Ta2AlO6 in #136
functional: PBE0
largest atomic moment: 0.19 μB
magnetisation: 0.00 T
lead of parallel spins over the best other order: -7 meV per magnetic atom

PtNi7 in #225
functional: r²SCAN
largest atomic moment: 0.92 μB
magnetisation: 0.72 T
size of the spin polarisation at Fermi level: 73 %
lead of parallel spins over the best other order: 65 meV per magnetic atom

Tm3Fe2Ge3 in Cmcm
functional: GGA-PBEsol
remark: 4f moments left out; the magnetic order is undecided
largest atomic moment: 0.95 μB
magnetisation: 0.00 T
size of the spin polarisation at Fermi level: 0.00 %
lead of parallel spins over the best other order: -4 meV per magnetic atom

GaFe3N in #166
functional: r²SCAN
largest atomic moment: 2.22 μB
magnetisation: 0.00 T
size of the spin polarisation at Fermi level: 0.00 %
lead of parallel spins over the best other order: -14 meV per magnetic atom

Sr2GdCu2NbO8 in I4/mcm
functional: r²SCAN+U
largest atomic moment: 6.88 μB
magnetisation: 0.00 T
lead of parallel spins over the best other order: -121 meV per magnetic atom

UYB8 in #65
functional: r²SCAN
largest atomic moment: 1.90 μB
magnetisation: 0.00 T
size of the spin polarisation at Fermi level: 0.00 %
lead of parallel spins over the best other order: -95 meV per magnetic atom

Ti7Fe9O24 in #1
functional: r²SCAN+U
remark: the magnetic order is undecided
largest atomic moment: 3.93 μB
magnetisation: 0.77 T
lead of parallel spins over the best other order: -32 meV per magnetic atom

Ni2MgF6 in #162
functional: r²SCAN+U
remark: the magnetic order is undecided
largest atomic moment: 1.75 μB
magnetisation: 0.00 T
lead of parallel spins over the best other order: 0.0 meV per magnetic atom

MnK2Br5 in #63
functional: r²SCAN+rVV10
largest atomic moment: 3.77 μB
magnetisation: 0.00 T
lead of parallel spins over the best other order: -27 meV per magnetic atom

Ti2MgO4 in #76
functional: r²SCAN+U
largest atomic moment: 0.67 μB
magnetisation: 0.00 T
lead of parallel spins over the best other order: -3 meV per magnetic atom

Ac6P5 in #12
functional: r²SCAN
remark: the magnetic order is undecided
largest atomic moment: 0.02 μB
magnetisation: 0.03 T
size of the spin polarisation at Fermi level: 21 %

V2Si2O7 in #227
functional: r²SCAN
remark: the magnetic order is undecided
largest atomic moment: 1.57 μB
magnetisation: 0.49 T
lead of parallel spins over the best other order: 0.0 meV per magnetic atom

IrLiF6 in #148
functional: r²SCAN
largest atomic moment: 0.90 μB
magnetisation: 0.00 T

Ni5Mn in #12
functional: r²SCAN
largest atomic moment: 3.52 μB
magnetisation: 1.24 T
size of the spin polarisation at Fermi level: 61 %
lead of parallel spins over the best other order: 45 meV per magnetic atom

InNi2PbO6 in #146
functional: r²SCAN
largest atomic moment: 1.33 μB
magnetisation: 0.32 T
size of the spin polarisation at Fermi level: 100 %
lead of parallel spins over the best other order: 5 meV per magnetic atom

Nb2NiMg2O8 in #15
functional: r²SCAN+U
remark: the magnetic order is undecided
largest atomic moment: 1.71 μB
magnetisation: 0.16 T
lead of parallel spins over the best other order: 0.0 meV per magnetic atom

Na2CuO2 in Immm
functional: r²SCAN
largest atomic moment: 0.60 μB
magnetisation: 0.00 T
lead of parallel spins over the best other order: -13 meV per magnetic atom

MnCo5 in P-3m1
functional: r²SCAN
largest atomic moment: 3.32 μB
magnetisation: 2.20 T
size of the spin polarisation at Fermi level: 66 %
lead of parallel spins over the best other order: 160 meV per magnetic atom

NiMn3P2 in #26
functional: r²SCAN
largest atomic moment: 3.69 μB
magnetisation: 0.77 T
size of the spin polarisation at Fermi level: 65 %
lead of parallel spins over the best other order: -79 meV per magnetic atom

AlNiMn in #194
functional: r²SCAN
remark: the magnetic order is undecided
largest atomic moment: 3.68 μB
magnetisation: 1.18 T
size of the spin polarisation at Fermi level: 4 %
lead of parallel spins over the best other order: 1 meV per magnetic atom

Ce2SeF4 in #166
functional: r²SCAN+D4
remark: the magnetic order is undecided
largest atomic moment: 0.95 μB
magnetisation: 0.00 T

Y2EuO4 in #227
functional: r²SCAN
largest atomic moment: 6.59 μB
magnetisation: 0.00 T
lead of parallel spins over the best other order: -3 meV per magnetic atom

MnHfGe in #62
functional: r²SCAN
largest atomic moment: 3.31 μB
magnetisation: 0.00 T
size of the spin polarisation at Fermi level: 0.00 %
lead of parallel spins over the best other order: -34 meV per magnetic atom

Cu2FeSnTe4 in I-42m
functional: r²SCAN
largest atomic moment: 3.28 μB
magnetisation: 0.00 T
lead of parallel spins over the best other order: -25 meV per magnetic atom